Simulation summary

With r²SCAN+rVV10, we obtain for the reaction In-O-H* + InMe3 → In-O-InMe2* + CH4 (next cycle's ligand exchange; following O-H* + InMe3 → O-InMe2* + CH4 and then O-InMe2* + H2O → O-InMe(OH)* + CH4 and then O-InMe(OH)* + H2O → O-In(OH)2* + CH4; the grafted In is bonded to one O and one OH of the surface) on low-cristobalite SiO2(101) carrying 4.9 single (Q³) SiOH groups per 100 Å² (1.63 nm² surface cell) (remark: this method missed its lab check on barriers; the reference surface relaxed to a lower form; the starting fragment isn't quite the equation's) a ΔE‡ relative to the adsorbed reactants of 0.70 eV, a relative energy of the TS (separated reactants = 0) of -0.14 eV and an overall energy barrier including desorption (largest rise from any state to a subsequent one) of 0.70 eV.

Calculations on the etch step (*Ge)GeH(OH)2 + H2O(g) → *GeH + GeH(OH)3(g) (H2O breaking the last Ge-Ge back bond) on H-Ge(111) surface with each top Ge atom singly terminated (1.25 nm² supercell) with RPBE//r²SCAN+rVV10 (remark: r2SCAN+rVV10 missed its lab check on barriers) yield a reaction barrier measured from the adsorbed initial state of 1.54 eV, a relative TS energy (separated reactants = 0) of 1.39 eV and a reverse barrier from the adsorbed products of 1.22 eV.

With RPBE//r²SCAN+rVV10, we obtain for the reaction Si-H* + VO(OiPr)3 → Si-VO(OiPr)2* + iPrOH (ligand exchange on a hydrogen-ended surface) on Si(100)-(2×1), with one H on each dimer atom (1.18 nm² cell) (remark: not checked against measurements; crowded by its periodic images) an activation energy with respect to the adsorbed reactant of 1.61 eV, a saddle-point energy relative to the separated reactants of 2.01 eV, a reverse barrier from the adsorbed products of -0.03 eV and an overall energy barrier including desorption (largest rise from any state to a later one) of 2.04 eV.